With rev-vdW-DF2, we obtain for the CNC(CH3)(O)NC adsorbate on Rh(111) (remark: this method missed its lab check) a reaction energy of formation from gaseous CH4, NH3, H2O and H2 of 6.28 eV.
With RPBE//rev-vdW-DF2, we obtain for O-precovered Ru(0001) (11.8 O per nm²) with adsorbed RuF (1.02 nm² cell) (remark: the same calculation in rev-vdW-DF2 missed its lab check on clean surfaces) a formation energy relative to Ru(s), HF(g) and H2(g) of 1.24 eV and a change in adsorption energy relative to the clean surface (positive = weaker binding) of 0.98 eV.
Calculations on the Mo(C2H5)F adsorbate on Mo(110) with rev-vdW-DF2 (remark: this method missed its lab check) yield a formation energy relative to Mo(s), CH4(g), HF(g) and H2(g) of 0.08 eV.